a shorted capacitor of wurtzite Al0.67Sc0.33N (0001) between W(110) electrodes, 8 cation planes thick, ordered alloy with zigzag chains of the rarer cation, bcc W strained to fit the film, abrupt single-domain model, with 1/3 N added for each outermost cation at its top interface, polarized away from the top interface | PBEsol on r2SCAN+rVV10 geometries (remark: not checked against measurements; includes any change in the interface's reconstruction) | energy change on adding nitrogen to the stoichiometric interface from N2 at 0 K, no correction applied: -0.88 eV per N added
(001)-oriented polar orthorhombic Hf0.5Zr0.5O2 (space group Pca2_1) between short-circuited oxygen-terminated RuO2(100) electrodes, 8 cation planes thick, ordered alloy, rutile RuO2 strained to fit the film, abrupt single-domain model, polarization counted from cubic fluorite, with 1/2 N added for each outermost cation at its top interface, polarized away from the top interface | spin-polarized r2SCAN+rVV10 on geometries relaxed without spin (remark: not checked against measurements; an energy is sensitive to spin; the reference film became distorted at an interface; includes any change in the interface's reconstruction) | energy change on adding nitrogen to the stoichiometric interface from N2 at 0 K, no correction applied: 2.39 eV per N added
Ru/o-ZrO2/Ru stack in short circuit ((111)-oriented Pca2_1 film, (0001)-oriented metal), 6 cation planes thick, hcp Ru strained to fit the film, abrupt single-domain model, polarization counted from cubic fluorite, with 1/2 N added for each outermost cation at its top interface, polarized away from the top interface | LDA on r2SCAN+rVV10 geometries (remark: not checked against measurements; includes any change in the interface's reconstruction) | energy change on adding nitrogen to the stoichiometric interface from N2 at 0 K, no correction applied: -0.82 eV per N added